Calculated properties

Si_3≡Si• centre near the interface of SiO2 on Si0.75Ge0.25(001) strained to Si, 0.8 Å into the Si0.75Ge0.25 from interface 2, total charge +1, reaction: Si-H + H on an anion → bare Si + H2 by DFT-HSE06 (remark: one path at one site in one model; the H2 is bound to the site; this method missed its lab check) => ΔE of the transition state vs. lone neutral DB, free H2 and one hole at E_VBM(Si0.75Ge0.25) 0.61 eV, E_FS relative to isolated DB⁰ + H2(g) + h⁺ at the Si0.75Ge0.25 VBM 0.34 eV
reaction MoCp2* → Mo(cyclo[CCHCHCHCH])(Cp)* + H* on Si-terminated Mo3Si(110) by optB88-vdW//rev-vdW-DF2 (remark: this method puts whole depositions too far uphill) => reaction energy for separately adsorbed reactants and products -0.84 eV
clean (0001) surface of ruthenium, reaction Ru(PhEt)(Et-chd) → Ru(PhEt)* + Et-chd* (Ru(PhEt)(Et-chd) = (1-ethyl-1,4-cyclohexadiene)(ethylbenzene)ruthenium) at a full inhibitor layer of ethanol (bound by EtOH → C2H5O* + ½ H2; 5.7 per nm²), 1.57 nm² surface unit cell, gas-phase pressure of 10 Pa by transition-state theory on r²SCAN+rVV10 (remark: not checked against measurements; from a constrained structure, not a true saddle; the final products' energy is unknown; the inhibitors move aside, over an unknown barrier; with estimated vibrations) => log10 of the net turnover frequency in s⁻¹ at 150 °C, neglecting competing reactions -50.1, log10 of the net turnover frequency in s⁻¹ at 250 °C, neglecting competing reactions -40.6, log10 of the net turnover frequency in s⁻¹ at 350 °C, neglecting competing reactions -34.1
copper in place of an tantalum atom in amorphous Ta50C25N25, unweighted average over sites by PBEsol on r²SCAN geometries (remark: not checked against measurements; a learned potential made the glass) => formation energy of the substitutional atom, bulk Cu and Ta references 2.07 eV
MgSiO3 glass, reaction Si-O + NH3 → Si-NH2 + H-O of one molecule with one Si-O bond, average of 3 typical bonds by PBE0-D3(BJ) on r²SCAN+rVV10 geometries (remark: barely checked against measurements; a learned potential made the glass; probably about 0.2 eV too low, to judge by coupled cluster on molecules; the search is unsure in glasses with a metal; at some sites the attacked bond doesn't fully break; includes the molecule's move from another atom, where it may react more easily) => energy barrier relative to the most stable pre-reaction complex at the bond 2.34 eV
pristine copper (111) substrate, surface Cu atom (bonded to 9 Cu, and to Mo of the adsorbate; 0.1 Å below the adsorbate-free surface's top heavy atom) beside intact adsorbed MoOCl4, θ = 1.14 nm⁻² by RPBE ΔSCF on r²SCAN+rVV10 geometries (remark: its lab check passed, but had no case like this; at best metastable, as a reacted form is lower) => Cu 2p3/2 BE (vs. E_F, one-point calibration to experiment) 932.80 eV, Cu 2p3/2 BE shift from the substrate signal -0.01 eV
InGaZnO4 in the amorphous phase, O atom (bonded to 1 In, 1 Ga and 2 Zn; 3.56 Å from the defect) at an O vacancy holding one H (charge -1; as H on metal; the missing O was bonded to 3 In; nearest metals In at 1.9 Å, In at 2.0 Å, In at 2.2 Å, Zn at 3.0 Å and In at 3.1 Å) by DFT-r2SCAN (remark: not checked against measurements; a learned potential made the glass; it may ionize in a larger cell; metals trap two of the electrons, and in HSE06 such forms are almost never as stable as charge +1; without the cell's charged background, about 0.2 eV higher per unit of positive charge; with the core hole its sign may differ) => initial-state ΔBE(O 1s) vs. the O mean in the defect-free film 0.45 eV, O 1s binding energy shift without final-state effects, relative to the same atom in the absence of the defect -0.45 eV
gas-phase dissociative electron attachment e⁻ + Si(OH)(OMe)3 → Si(OH)(OMe)2⁻ + OCH3 by B2GP-PLYP-D3(BJ)//ωB97X-D3(BJ) (remark: not checked against measurements) => 0 K thermochemical limit for the reaction 4.01 eV
elemental silicon-I, Sb-vacancy complex, q = 0, S = 1/2, approximate Cs symmetry by PBEsol on HSE06 geometries (remark: the ground state is unsure) => total spin population on the Sb atoms 0.02 electrons, total spin population on the Si atoms 0.98 electrons
Ti(NH2)(HF)F3(a) → Ti(NH2)F3(a) + HF(a), TiN(100), N/Ti termination by harmonic transition-state theory on optB88-vdW//rev-vdW-DF2 (remark: the same calculation in rev-vdW-DF2 missed its lab check on barriers; freeing the products takes more than this barrier; a reactant or product has no intact minimum) => log10 k_fwd (s⁻¹) at 200 °C 10.8, log10 k_fwd (s⁻¹) at 300 °C 11.2, log10 k_fwd (s⁻¹) at 400 °C 11.4
OsSi (osmium monosilicide) (Pm-3m), O at an interstitial site by PBEsol + defect scattering theory (remark: not checked against measurements; spin-orbit coupling would change it) => residual resistivity increase per at.% of defects, dilute limit 25.1 μΩ cm per at.%
surface reaction CH3C(C)(CH2)NH2(ads) → CH3C(C)CH2(ads) + NH2(ads) on Mo/N-terminated β-Mo2N(001) by rev-vdW-DF2 (remark: this method missed its lab check) => forward barrier E_a,fwd, referenced to the adsorbed reactant 1.02 eV